DFT results

The V_{O}-V_{O} associate in beta-gallia (charge +1, spin 1/2, on the O site with 3 Ga at a mean 1.91 Å and the O site with 3 Ga at a mean 1.87 Å, about C1 symmetry, nucleus: Ga with 5 O at 1.91 to 2.04 Å, 3.34 Å from the atom with the most spin) was studied in hybrid DFT (HSE06) (remark: this charge is never the stable one), where its nuclear quadrupole coupling constant (NQCC) of gallium-69 equals 29.7 MHz, its asymmetry parameter of the electric-field-gradient (EFG) tensor equals 0.14, its site spin magnetisation (Voronoi-cell integration) equals 0.101 electrons, its s contribution to the site's PAW-sphere spin magnetisation equals 0.013 electrons, its p-orbital spin population in the atom's PAW sphere equals 0.017 electrons and its N_d↑ − N_d↓ in the atom's PAW sphere equals 0.007 electrons.
Within r2SCAN on HSE06 geometries, the point defect Co_{Ga} in gallium(III) nitride (charge +1, spin 5/2, about C3v symmetry, nucleus: Ga with 4 N at 1.94 to 1.96 Å, 5.2 Å from the atom with the most spin) is found to have a nuclear quadrupole coupling constant (NQCC) of gallium-69 of 5.27 MHz and a site spin magnetisation (Voronoi-cell integration) of -0.001 electrons.